Simulation summary

| crystal | space group | system | theory | remark | result |
|---|---|---|---|---|---|
| W2Se3S | Pnma | - | DFT-HSE06 | - | theoretical smallest valence-to-conduction band separation at the same k-point 1.90 eV; theoretical E_gap with SO coupling 1.61 eV |
| NaTbMgZr2B5 | R-3m, #166 | - | r2SCAN+rVV10 | - | crystal elongation from the Wulff construction 1; particle flatness (Wulff model) 4.88; Wulff area fraction of the main facet family 68 %; mean specific surface energy of the Wulff polyhedron 0.92 J m-2; E_f of a 5 nm nanoparticle -0.568 eV per atom; degree of sphericity of the equilibrium crystal habit 0.63 |
| LiBS2 | I-42d | - | a calculation of effective masses (r2SCAN on HSE06's structure, without spin-orbit coupling) | - | electron DOS mass 0.43 m_0; density of states effective mass of holes m_dh 0.53 m_0; average effective mass of holes 0.55 m_0; minimum energy separation to the next conduction band for states near the CBM 2.38 eV; lightest principal electron mass 0.31 m_0; m*_e along the heaviest axis 0.51 m_0 |
| thallium uranium oxide Tl2UO4 | I4/mmm, #139 | - | DFT-r2SCAN | - | ρ_calc 8.98 g/cm³; formation energy with respect to competing phases 13 meV atom⁻¹; cohesive energy E_c 5.26 eV per atom |
| K3CaY3Sc6Ni6Bi8Se3 | P3m1, #156 | - | r2SCAN+rVV10 | - | formation energy from the elements -0.98 eV per atom |
| cesium molybdenum rhenium oxide CsMoReO7 | Cc, #9 | (13-1)-oriented surface | r2SCAN+U+rVV10 | perhaps lowered by a distortion | surface energy γ 0.46 J m-2 |
| lanthanum platinum iodide La6PtI10 | P-1, #2 | - | r2SCAN+rVV10 | - | magnetization M 0.00 Bohr magnetons per atom |
| Al23VTe13S23(010) slab | P1, #1 | - | DFT-r2SCAN | - | surface energy γ 0.46 J m-2 |